The (001) surface of Mg3Zn8AlTe12 (P1) was studied in r2SCAN meta-GGA, where its surface energy equals 0.29 J/m². RbY2AgSe4 (Cmcm) was studied in r2SCAN+rVV10, where its energy above competing phases equals 19 meV/atom. Within HSE06 hybrid DFT, LiHgGaS3 (C2221) is found to have a formation energy of -0.85 eV per atom. HfHg (P4/nmm) was studied in r2SCAN meta-GGA, where its volume equals 21.4 Å³ per atom. Mn8SnC4 (I4/m) was studied in r2SCAN meta-GGA, where its volume equals 11.3 Å³ per atom. Mg13Mn14O42 (R-3) was studied in r2SCAN+U, where its bulk modulus equals 163 GPa. The (012) surface of LiBaCuTe2 (Fddd) was studied in r2SCAN meta-GGA, where its surface energy equals 0.34 J/m². CdSb2O6 (P2) was studied in r2SCAN+rVV10, where its shear modulus equals 71 GPa and its Young's modulus equals 187 GPa. Within HSE06+D3, zinc-blende magnesium telluride is found to have a net magnetic moment of 0.00 μB per atom. Within r2SCAN meta-GGA, RuIr3Te8 (P-3m1) is found to have a shear modulus of 21 GPa and a Young's modulus of 55 GPa. CsZr4N5 (R-3m) was studied in the RPA on the rivals' mixture (on r2SCAN's orbitals), where its energy above the rivals' mixture by the RPA equals 12 meV per atom. Within r2SCAN meta-GGA, EuUS2 (R-3m) is found to have a formation energy of -2.05 eV per atom.